## amorphous HfO$_{2}$ with 6.7 × 10¹⁴ F atoms/cm², reaction [C6H7N]* + HfCl4 → [C6H7N]·HfCl4 at a full inhibitor layer of aniline (bound by aniline → aniline*; 3.3 per nm²), 1.19 nm² cell, gas at 10 Pa
transition-state theory on rev-vdW-DF2//r2SCAN+rVV10 results
remark: not checked against measurements; an unconfirmed saddle; one patch of a glass that a learned potential made; the slab has a lower form; with estimated vibrations
log₁₀ of the net reaction rate per surface site (s⁻¹) at 150 °C, side reactions ignored: -3.4
log₁₀ of the net reaction rate per surface site (s⁻¹) at 250 °C, side reactions ignored: -2.6
log₁₀ of the net reaction rate per surface site (s⁻¹) at 350 °C, side reactions ignored: -2.3